Rb2TlGa3F12 [R-3m] / r2SCAN / principal component of the electric field gradient at the rubidium site -3.26 ×10²¹ V/m² / asymmetry parameter of the electric field gradient at Rb 0.00 / size of the Rb NMR quadrupolar coupling CQ 10.5 MHz / highest-frequency Rb NQR line 5.26 MHz / principal component of the electric field gradient at the thallium site 5.56 ×10²¹ V/m² / asymmetry parameter of the electric field gradient at Tl 0.00
CaCd3(CO3)4 [R32] / r2SCAN / C–O nearest-neighbor distance 1.28 Å / Cd–O nearest-neighbor distance 2.25 Å / Ca–O nearest-neighbor distance 2.43 Å
Sr3Ni7B2 [R-3m] / r2SCAN / formation enthalpy -0.15 eV atom⁻¹
GeTeBr [C2/m] / r²SCAN+rVV10 / energy separation ΔE to the next valence band 0.29 eV
Ti9NbAl2 [P4/mmm] / r2SCAN / principal component of the electric field gradient at the niobium site -4.87 ×10²¹ V/m² / asymmetry parameter of the electric field gradient at Nb 0.00 / size of the Nb NMR quadrupolar coupling CQ 37.7 MHz / highest-frequency Nb NQR line 6.28 MHz / principal component of the electric field gradient at the aluminum site 0.33 ×10²¹ V/m² / asymmetry parameter of the electric field gradient at Al 0.00
MnIrZnGa [F-43m] / r2SCAN / ⟨V_Bader⟩(Mn) 11.1 Å³ / ⟨V_Bader⟩(Ir) 20.8 Å³ / ⟨V_Bader⟩(Zn) 11.3 Å³ / ⟨V_Bader⟩(Ga) 12.3 Å³
AgGeSiP3 [Cm] / r2SCAN / elastic shear modulus 41.5 GPa / Young's modulus of elasticity 107 GPa / negative ratio of transverse to axial strain 0.29 / density 4.15 g/cm^3 / modulus of hydrostatic compression 85.9 GPa / universal anisotropic index 1.0
Cs2ZrBr4F2 [C2/m] / r²SCAN+rVV10 / formation enthalpy -2.50 eV atom⁻¹
Mg3AuGa [C2/m] / r2SCAN / Au 5d partial density of states at the Fermi level per eV per Au atom 0.052 / Ga 4s partial density of states at the Fermi level per eV per Ga atom 0.098 / Ga 4p partial density of states at the Fermi level per eV per Ga atom 0.49
InTi2I6 [C2] / r²SCAN+U+rVV10 / magnetization M 0.33 μB/atom
Mg2MoB6 [P6/mmm] / r2SCAN / maximum ρλ over the transport axes 49.5 ×10⁻¹⁶ Ω m²
InRh3Te5 [P2/m] / r2SCAN / N(EF) 0.39 per eV per atom